Simulation summary

formula; space group; case; theory; remark; result
YScAlN3; P3m1; +1% uniaxial strain along [0001]; PET-OMat-S (machine-learned potential); -; atomic volume 11.6 Å³/atom
SrIrNiP2; I-4m2; on the lattice of CaIrNiP2; PBEsol; -; intrinsic resistivity at 300 K 45.3 μΩ·cm
MnNiIrPt; Pmmm; on the lattice of VNiIrPt; PBEsol+DMFT; -; "largest screened d-shell local moment in the paramagnetic phase 3.374 Bohr magnetons; max. instantaneous d moment 3.592 Bohr magnetons"
AlBN2; P-4m2; -0.75% biaxial strain in the (110) plane; TM; -; calculated Eg^dir 2.982 eV
Ta3Nb3Mo2WMn3; Imm2; -; r²SCAN+rVV10; -; formation enthalpy -0.04 eV atom⁻¹
Cd3ZnTe2S2; Pmm2; -; Stillinger-Weber (force field); -; atomic volume 27.7 Å³/atom
AlB3P2As2; Cmm2; -; GFN1-xTB (tight binding); -; atomic volume 14.7 Å³/atom
In5B2Sb3As4; R3m; -; PET-OMAD-S (machine-learned potential); without LO-TO splitting; top zone-centre optical mode 571 cm⁻¹
ZrSnS4; I-4; -; PET-OMat-S (machine-learned potential); -; "Voigt–Reuss–Hill shear modulus 5.97 GPa; polycrystalline Young's modulus (Hill) 14.78 GPa; second-order elastic constant C11 15.16 GPa; second-order elastic constant C12 1.67 GPa; second-order elastic constant C13 9.67 GPa; second-order elastic constant C33 21.94 GPa"
CsRbInBr5; Pmmm; -; PBEsol+D3(BJ); -; atomic volume 36.3 Å³/atom
HfZrNb2Ge2; I4mm; -; OFR2; -; density of states N(E) averaged over approximately EF ± 0.2 eV 0.482 states/eV per atom
ordered Ge0.75Si0.25O2; P2/m; -; PET-OMAD-S (machine-learned potential); -; "Voigt–Reuss–Hill shear modulus 147.3 GPa; polycrystalline Young's modulus (Hill) 366.3 GPa; isotropic Poisson ratio (VRH) 0.243; speed of sound (longitudinal, polycrystalline) 8.694 km/s; transverse wave speed cT in a polycrystalline solid 5.067 km/s; ΘD (elastic) 804.0 K"
CdZnTe2; R3m; -; PBEsol; -; atomic volume 31.1 Å³/atom
BaInZnGa2; F222; -; HSE06; -; calculated bandgap energy 0.00 eV
C15 HfV2; -; -; PET-OMat-S (machine-learned potential); -; formation enthalpy 0.02 eV atom⁻¹
RhAl3; Pm-3n; -; PET-OMAD-S (machine-learned potential); -; bulk modulus K 134 GPa